First-principles data

MnAg2AuS4 (I-42m) (+1% biaxial strain in the (001) plane) was studied in SCAN+rVV10, where its density of states within about 0.2 eV of the Fermi level equals 0.480 states/eV per atom, its spin polarisation near the Fermi level equals 49.60 % and its largest spin moment on one atom equals 3.159 μB.
Within PBEsol, PdPt2Sc2Zr (C2/c, no. 15) (ε_biax = +2% in the (001) plane, all other strains zero) (remark: without LO-TO splitting) is found to have a top optical phonon of 223 cm⁻¹.
Within vdW-DF-cx, greenockite (CdS) ([0001]–[1-100] shear strain: +2.25%) is found to have a lowest optical phonon at the zone centre (negative if imaginary) of 35.04 cm⁻¹.
As6GeSn5 (Cm, no. 8) was studied in HSE06+D3(BJ), where its volume equals 25.3 Å³ per atom.
Within evGW0@r2SCAN, ordered Ba0.5Sr0.5SnS2 (P2/m, no. 10) (same cell size and shape as BaSrSn2Se4) is found to have a theoretical band gap of 2.05 eV.
Within r2SCAN, Ba2Ag2SeTeF2 (P4mm) (+1.5% biaxial strain in the (100) plane) is found to have a volume of 24.3 Å³ per atom.
ordered Hf0.25Zr0.25Ti0.5N (Pmm2, no. 25) was studied in PET-MAD-S 1.6 (machine-learned potential), where its volume equals 10.7 Å³ per atom.
Within PBEsol, ordered ZnS0.5Te0.5 (P3m1, no. 156) (remark: without LO-TO splitting) is found to have a top optical phonon of 323 cm⁻¹.
GePtTi (P6_3/mmc, no. 194) was studied in PBEsol, where its volume equals 15.1 Å³ per atom.
CaZnBi (I4/mmm) was studied in HSE06, where its density of states within about 0.2 eV of the Fermi level equals 0.223 states/eV per atom, its shear modulus (Hill average) equals 14.05 GPa, its Young's modulus (Hill average) equals 37.94 GPa, its elastic constant C11 equals 79.03 GPa, its elastic constant C12 equals 38.06 GPa and its elastic constant C13 equals 16.58 GPa.
Within HSE06, La2MgOY (P4/mmm, no. 123) (remark: doubtful: it includes the strain energy of another functional's geometry) is found to have an energy of formation of -1.24 eV per atom.
Within r2SCAN+rVV10, C15 LaNi2 (Fd-3m) is found to have a theoretical band gap of 0.00 eV. In the lab, LaNi2 (phase not stated) shows a band gap of 0 eV (a metal, no gap).
TiAu2 (I4/mmm) (-1.2% biaxial strain in the (100) plane) was studied in MACE-MPA-0 (machine-learned potential), where its lowest optical phonon at the zone centre (negative if imaginary) equals 112.7 cm⁻¹.
Within PET-OMAD-S (machine-learned potential), AlBaGaTe4 (P-42m, no. 111) is found to have an energy of formation of -0.81 eV per atom.
delafossite AgAlO2 (R-3m, no. 166) (-1.6% (0001) biaxial strain) was studied in LDA, where its theoretical smallest direct gap equals 2.757 eV.
HgMnO2Se2Sr2 (Cm, no. 8) was studied in HSE06, where its energy of formation equals -1.76 eV per atom.
Within HSE06, BaO3Sr2 (Immm, no. 71) is found to have a lowest optical phonon at the zone centre (negative if imaginary) of 78.86 cm⁻¹.
Ag3V (Pm-3m, no. 221) was studied in PBEsol, where its theoretical band gap equals 0.00 eV.
Within r2SCAN, ordered Ge0.9Si0.1 (R3m, no. 160) is found to have a hole mass (harmonic mean over directions) of 0.071 m_e.
Within r2SCAN+rVV10, Cd2Cl5IMn (Cm, no. 8) (remark: doubtful) is found to have a hole mass (harmonic mean over directions) of 1.380 m_e.
eta-AuSn4 (Ccce, no. 68) (+0.8% (010) biaxial strain) was studied in r2SCAN (remark: without LO-TO splitting), where its top optical phonon equals 134 cm⁻¹.
Within MACE-MPA-0 (machine-learned potential), Co2Mo (Cmcm, no. 63) (remark: without LO-TO splitting) is found to have a top optical phonon of 207 cm⁻¹.
Within PBEsol, AgAu2Sn2 (P3m1, no. 156) is found to have an energy of formation of -0.08 eV per atom.
Within MACE-MPA-0 (machine-learned potential), AlZn (R-3m, no. 166) (remark: without LO-TO splitting) is found to have a top optical phonon of 235 cm⁻¹.
Within r2SCAN+SOC, NbW2Mo5 (I4/mmm) is found to have a theoretical band gap of 0.00 eV.
Within vdW-DF2, PtPdAgMg (Pmmm) is found to have an energy of formation of -0.50 eV per atom.
AgGa2Pt2 (P-3m1, no. 164) was studied in r2SCAN-L, where its energy of formation equals -0.40 eV per atom.
Within M05-2X, wurtzite SZn (P6_3mc, no. 186) (uniaxial strain ∥ [1-100]: -4.5%) is found to have a theoretical smallest direct gap of 5.699 eV. Measurements on unstrained SZn (2H, P63mc) find a band gap of 3.91 eV (2 K, gap at Gamma).
Within vdW-DF2, FeSc (Pm-3m, no. 221) is found to have a net moment of 0.35 μB per atom.
Within LDA, quaternary Heusler CoMnNiSn is found to have a volume of 12.6 Å³ per atom.
ZrIr2Pd (P4/mmm) was studied in r2SCAN, where its density of states within about 0.2 eV of the Fermi level equals 0.630 states/eV per atom, its mean Fermi velocity equals 5.011 10⁵ m/s, its Drude plasma energy (mean over directions) equals 5.595 eV, its Drude plasma energy (in the basal plane) equals 5.846 eV, its Drude plasma energy (along c) equals 5.056 eV and its resistivity times mean free path, ρλ (mean over directions) equals 9.379 10⁻¹⁶ Ω m².
Within optB88-vdW, InAl2AsPSb (C2) is found to have a mean electron mass of 0.08 electron masses.